DFT results

crystal	space group	theory	result
Ca4PdGe	C2/c	r2SCAN	DOS at E_F 0.49 per eV per atom
Sr2CeTcO6	P21/c	r2SCAN	cell volume per atom 14.2 Å³/atom
ScZr2Co3	P4/mmm	r2SCAN	ω_p 4.10 eV; Fermi-surface rms average of v_F 4.94 ×10⁵ m/s; resistivity–mean free path product (ρλ) 15.2 ×10⁻¹⁶ Ω m²; smallest principal plasma frequency 3.65 eV; maximum Drude plasma frequency 4.30 eV; resistivity scaling figure of merit ρλ for the best axis 14.0 ×10⁻¹⁶ Ω m²
ZrNiAl3	P21/m	r2SCAN	Zr-4d N(E_F) per eV per Zr atom 1.06; Ni-3d N(E_F) per eV per Ni atom 0.30; Al-3p N(E_F) per eV per Al atom 0.19